First-principles data

formula; symmetry; system; theory; remark; result
tetragonal ordered Ge0.2Si0.8C; I-4; -; DFT (LDA); doubtful; conduction-band effective mass 0.30 m₀
hexagonal Ag3Cu; P6_3/mmc; lattice fixed to that of Pt3Cu; DFT (LDA); -; density of states within about 0.2 eV of the Fermi energy 0.311 states/eV per atom
tetragonal Sr2IrH5; I4mm; -; DFT-PBEsol; -; "c13 24.43 GPa; c33 93.51 GPa; c44 26.47 GPa; νH 0.238; longitudinal sound velocity vl (polycrystalline) 3.849 km s⁻¹; speed of sound (shear waves, polycrystal) 2.257 km s⁻¹"
cubic Hf3In; Pm-3n; under an applied pressure of 6 GPa; DFT-PBEsol; -; density of states within about 0.2 eV of the Fermi energy 0.820 states/eV per atom
monoclinic Cs2HOCl; P2_1/m; -; MACE-MPA-0 (machine-learned potential); -; lowest ω_opt(Γ) (< 0 if imaginary) 37.75 cm^-1
tetragonal MoIr2Al; P4/mmm; -; WC; -; "density of states within about 0.2 eV of the Fermi energy 0.313 states/eV per atom; avg. Fermi velocity vF 6.650 10⁵ m/s"
Sc2CAs; P63/mmc; -; DFT-PBEsol; -; lowest ω_opt(Γ) (< 0 if imaginary) 87.94 cm^-1
monoclinic HgSb2Te2Cl2; C2/m; -; rSCAN; -; calculated smallest direct gap 0.768 eV
RbK2Cu3AsP; R3m; -; OFR2; -; "harmonic mean of the directional hole effective masses 0.766 m₀; excess enthalpy over a mechanical mixture of R-3m RbK2Cu3As2 and R-3m RbK2Cu3P2 0.505 meV atom⁻¹"
CaAuAs; P-6m2; +3% uniaxial strain along [1-100]; DFT-PBEsol; -; lowest ω_opt(Γ) (< 0 if imaginary) 26.65 cm^-1
orthorhombic YWO4; Cmmm; -; DFT-HSE06; -; lowest ω_opt(Γ) (< 0 if imaginary) 41.95 cm^-1
ZnHgSn2O6; R3; -; DFT-r2SCAN; -; conduction-band effective mass 0.17 m₀